Computed values

HSE06 (partly with r2SCAN force constants) + T-matrix and Boltzmann transport run on 3C-SiC in F-43m, interstitial Co (Co_i), q = -1, n_def = 1 × 10²⁰ cm⁻³, no scattering by free carriers (remark: the same calculation in r2SCAN missed its lab check on dopants that give free carriers; the defect's scattering is probably a little low; may not be converged in the phonon mesh) finished: κL reduction at room temperature = 56 %, defect-induced thermal resistivity at room temperature = 2.3 m K/kW
PBEsol (partly with r2SCAN force constants) + T-matrix and Boltzmann transport run on zinc-blende ZnSe in F-43m, Ge on Zn's site, neutral, 1e20 defects/cm³ (remark: the same calculation in r2SCAN missed its lab check; from a small supercell, whose images affect the defect strongly) finished: κL reduction at room temperature = 46 %, defect-induced thermal resistivity at room temperature = 46 m K/kW